When K₂Ga₂As₃ in #14 is calculated with r2SCAN+SOC, the computed direct band gap is 1.543 eV.

When V₄TiC₅ in #166 (at 6 GPa) is calculated with DFT (PBEsol), the volume is 8.8 Å^3/atom.

We ran DFT (PBEsol) on ordered CoPSe₀.₇₅S₀.₂₅ in #146 (ε_biax = +3% in the (112̄0) plane, all other strains zero) and found that its energy relative to the unstrained structure is 28.55 meV atom⁻¹ and its average in-plane normal stress (+ tensile, − compressive) is 10.48 GPa.

When CsCl-type IrAl (under uniaxial strain of +1% in the [110] direction) is calculated with DFT (LDA), the volume is 13.2 Å^3/atom.

We ran PET-OMAD-S (machine-learned potential) on InGeP in #160 and found that its volume is 22.2 Å^3/atom.

We ran r2SCAN+D3(BJ) on P in #166 (at 2 GPa) (remark: doubtful: two programs disagree under rVV10) and found that its directional harmonic mean hole mass ⟨1/mh*⟩⁻¹ is 1.544 m₀. Measurements on P (black phosphorus, orthorhombic, Cmce) at ambient pressure find a hole mass of 0.238 m_e (single crystal, cyclotron mass in the a-c plane, field along b).

When ordered WVS₀.₅Te₃.₅ in #156 is calculated with DFT (LDA), the DOS within ~0.4 eV of EF is 0.464 states/eV per atom, the electron spin polarization in an energy window around EF is -5.18 % and the largest local spin magnetic moment μ_spin is 0.699 μB.

We ran MACE-MPA-0 (machine-learned potential) on Cu₂ZnSnS₃Se in #9 and found that its G_VRH is 18.99 GPa, its modulus of elasticity (Hill average) is 51.18 GPa, its ν (Hill average) is 0.348, its polycrystalline longitudinal sound velocity is 4.136 km s⁻¹, its polycrystalline shear wave velocity is 1.998 km s⁻¹ and its Debye temperature (elastic) is 241.5 K.